First-principles data

A Ga atom (bonded to 4 O; 3.67 Å from the defect) at an O vacancy (charge +2; the missing O was bonded to 1 In, 1 Ga and 1 Zn; nearest metals In at 2.1 Å, Ga at 2.4 Å, Zn at 2.7 Å, Ga at 3.6 Å and Ga at 3.7 Å) in a-InGaZnO4 model prepared by cooling at 3 K/ps was studied in LAK on r2SCAN geometries (remark: such values missed their lab check; a learned potential made the glass; includes a lasting rearrangement of the glass; the sign means little, as η is near 1), where its nuclear quadrupole coupling constant C_Q of ⁷¹Ga equals -19.2 MHz.

Within HSE06 on r2SCAN geometries, a Ga atom (bonded to 5 O; to 4 O without the defect; 2.48 Å from the defect) at interstitial H (charge -1; as a hydroxyl; nearest metals Ga at 2.5 Å, Ga at 2.6 Å, Ga at 2.8 Å, Ga at 3.0 Å and Ga at 3.2 Å) in indium gallium oxide (amorphous, 1 In per 5 Ga) (remark: such values missed their lab check; a learned potential made the glass; metals trap two of the electrons, and in HSE06 such forms are almost never as stable as charge +1; includes a lasting rearrangement of the glass; the sign means little, as η is near 1) is found to have a nuclear quadrupole coupling constant C_Q of ⁷¹Ga of -11.0 MHz.

A Ga atom (bonded to 4 O at 1.85 to 1.89 Å) in gallium zinc oxide (amorphous, 1 Ga per 2 Zn) (quenched sample no. 7, free of defects) was studied in LAK on r2SCAN geometries (remark: such values missed their lab check; a learned potential made the glass; the sign means little, as η is near 1), where its nuclear quadrupole coupling constant C_Q of ⁷¹Ga equals -10.5 MHz.

A Ga atom (bonded to 5 O; 3.19 Å from the defect) at interstitial H (charge -1; as H on metal; nearest metals Ga at 1.6 Å, Ga at 2.5 Å, Ga at 3.0 Å, Ga at 3.2 Å and Ga at 3.3 Å) in a-Ga2O3 was studied in HSE06 on r2SCAN geometries (remark: such values missed their lab check; a learned potential made the glass; usually not the lowest form at this charge; includes a lasting rearrangement of the glass), where its nuclear quadrupole coupling constant C_Q of ⁷¹Ga equals 16.9 MHz.

Within HSE06 on r2SCAN geometries, a Ga atom (bonded to 4 O; 3.34 Å from the defect) at an O vacancy holding one H (charge +1; as H on metal; the missing O was bonded to 2 Ga; nearest metals Ga at 1.8 Å, Ga at 2.0 Å, Ga at 2.7 Å, In at 3.3 Å and In at 3.6 Å) in amorphous In-Ga oxide (In:Ga = 1:2) (remark: such values missed their lab check; a learned potential made the glass) is found to have a nuclear quadrupole coupling constant C_Q of ⁷¹Ga of -15.5 MHz.

Within LAK on r2SCAN geometries, a Ga atom (bonded to 4 O; 3.67 Å from the defect) at an O vacancy (charge 0; the missing O was bonded to 1 Ga and 3 Zn; nearest metals Ga at 1.6 Å, Zn at 1.7 Å, Zn at 1.8 Å, Zn at 2.7 Å and Zn at 3.0 Å) in amorphous In-Ga-Zn-O (In:Ga:Zn = 1:3:6) (remark: such values missed their lab check; a learned potential made the glass; the sign means little, as η is near 1) is found to have a nuclear quadrupole coupling constant C_Q of ⁷¹Ga of 19.3 MHz.

A Ga atom (bonded to 4 O at 1.83 to 1.86 Å) (the lower in coupling of 2 such) in amorphous Ga-Zn oxide (Ga:Zn = 5:1) (defect-free, quenched sample 6) was studied in r2SCAN with semicore states (remark: such values missed their lab check; a learned potential made the glass), where its nuclear quadrupole coupling constant C_Q of ⁷¹Ga equals -13.8 MHz.

Within LAK on r2SCAN geometries, a Ga atom (with a share of the trapped electrons; neighbours O at 1.87, 1.90 and 1.93 Å; nearest metal Zn at 2.43 Å; 4.28 Å from the defect) at an O vacancy holding one H (charge -1; as H on metal; the missing O was bonded to 1 Ga and 3 Zn; nearest metals Zn at 1.7 Å, Zn at 1.9 Å, Ga at 2.2 Å, Zn at 2.6 Å and Ga at 3.2 Å) in gallium zinc oxide (amorphous, 1 Ga per 1 Zn) (remark: such values missed their lab check; a learned potential made the glass; metals trap two of the electrons) is found to have a nuclear quadrupole coupling constant C_Q of ⁷¹Ga of -24.1 MHz and an asymmetry parameter of the nuclear quadrupole interaction of 0.46.

A Ga atom (bonded to 4 O; 3.43 Å from the defect) at an O vacancy (charge 0; the missing O was bonded to 3 In and 1 Ga; nearest metals In at 1.7 Å, In at 2.0 Å, In at 2.4 Å, Ga at 2.4 Å and Ga at 3.4 Å) in indium gallium oxide (amorphous, 1 In per 1 Ga) was studied in HSE06 on r2SCAN geometries (remark: such values missed their lab check; a learned potential made the glass), where its nuclear quadrupole coupling constant C_Q of ⁷¹Ga equals 17.8 MHz.

A Ga atom (bonded to 4 O; 3.43 Å from the defect) at an O vacancy with one H 2.0 Å away (charge -1; as H on metal; the missing O was bonded to 1 In and 2 Ga; the metals nearest to the vacant site are In at 1.5 Å, Ga at 2.0 Å, Ga at 2.6 Å, Zn at 3.3 Å and Ga at 3.4 Å) in amorphous In-Ga-Zn-O (In:Ga:Zn = 2:3:1) was studied in LAK on r2SCAN geometries (remark: such values missed their lab check; a learned potential made the glass; it may ionize in a larger cell; metals trap two of the electrons, and in HSE06 such forms are almost never as stable as charge +1), where its nuclear quadrupole coupling constant C_Q of ⁷¹Ga equals 9.6 MHz.

A Ga atom (bonded to 4 O at 1.86 to 1.91 Å) in amorphous In-Ga-Zn-O (In:Ga:Zn = 3:2:1) (quenched sample no. 5, free of defects) was studied in LAK on r2SCAN geometries (remark: such values missed their lab check; a learned potential made the glass), where its nuclear quadrupole coupling constant C_Q of ⁷¹Ga equals 13.0 MHz.

Within LAK on r2SCAN geometries, a Ga atom (bonded to 6 O; to 4 O without the defect; 2.66 Å from the defect) at interstitial H (charge -1; as a hydroxyl; nearest metals Ga at 2.5 Å, Ga at 2.7 Å, Ga at 3.1 Å, Ga at 3.3 Å and Ga at 3.3 Å) in amorphous Ga-Zn oxide (Ga:Zn = 2:1) (remark: such values missed their lab check; a learned potential made the glass; metals trap two of the electrons; includes a lasting rearrangement of the glass) is found to have a nuclear quadrupole coupling constant C_Q of ⁷¹Ga of -21.5 MHz.

A Ga atom (neighbours O at 1.83, 1.87 and 1.88 Å; H at 1.60 Å; nearest metal Ga at 3.04 Å; 1.6 Å from the defect) at an O vacancy holding one H (charge -1; as H on metal; the missing O was bonded to 1 In, 1 Ga and 1 Zn; nearest metals Ga at 1.7 Å, In at 2.0 Å, Zn at 2.2 Å, Ga at 3.2 Å and Ga at 3.7 Å) in amorphous In-Ga-Zn-O (In:Ga:Zn = 1:4:1) was studied in HSE06 on r2SCAN geometries (remark: such values missed their lab check; a learned potential made the glass; metals trap two of the electrons, and in HSE06 such forms are almost never as stable as charge +1), where its nuclear quadrupole coupling constant C_Q of ⁷¹Ga equals 15.7 MHz and its asymmetry parameter of the nuclear quadrupole interaction equals 0.48.

Within DFT (r2SCAN), a Ga atom (bonded to 4 O and 1 H; to 4 O without the defect; 1.81 Å from the defect) at interstitial H (charge -1; as H on metal; nearest metals Zn at 1.7 Å, Ga at 1.8 Å, In at 2.6 Å, Ga at 3.0 Å and Zn at 3.0 Å) in amorphous In-Ga-Zn-O (In:Ga:Zn = 2:1:3) (remark: such values missed their lab check; a learned potential made the glass; usually not the lowest form at this charge; the sign means little, as η is near 1) is found to have a nuclear quadrupole coupling constant C_Q of ⁷¹Ga of 10.0 MHz and an asymmetry parameter of the nuclear quadrupole interaction of 0.91.

A Ga atom (bonded to 4 O; 3.50 Å from the defect) at interstitial H (charge -1; as H on metal; nearest metals Ga at 1.6 Å, Ga at 2.7 Å, Ga at 2.9 Å, Zn at 3.2 Å and Zn at 3.4 Å) in amorphous In-Ga-Zn-O (In:Ga:Zn = 1:2:1) was studied in LAK on r2SCAN geometries (remark: such values missed their lab check; a learned potential made the glass; usually not the lowest form at this charge), where its nuclear quadrupole coupling constant C_Q of ⁷¹Ga equals 14.8 MHz.

Within LAK on r2SCAN geometries, a Ga atom (bonded to 4 O at 1.80 to 1.85 Å) in amorphous In-Ga-Zn-O (In:Ga:Zn = 3:1:1) (quenched sample no. 5, free of defects) (remark: such values missed their lab check; a learned potential made the glass) is found to have a nuclear quadrupole coupling constant C_Q of ⁷¹Ga of -16.6 MHz.

Within DFT (r2SCAN), a Ga atom (bonded to 4 O and 1 H; to 5 O without the defect; 1.56 Å from the defect) at an O vacancy holding one H (charge -1; as H on metal; the missing O was bonded to 2 In and 1 Ga; nearest metals Ga at 1.6 Å, In at 1.6 Å, In at 2.8 Å, Ga at 3.2 Å and Zn at 3.5 Å) in amorphous In-Ga-Zn oxide (In:Ga:Zn = 2:1:2) (remark: such values missed their lab check; a learned potential made the glass; it may ionize in a larger cell; metals trap two of the electrons, and in HSE06 such forms are almost never as stable as charge +1) is found to have a nuclear quadrupole coupling constant C_Q of ⁷¹Ga of 14.8 MHz and an asymmetry parameter of the nuclear quadrupole interaction of 0.56.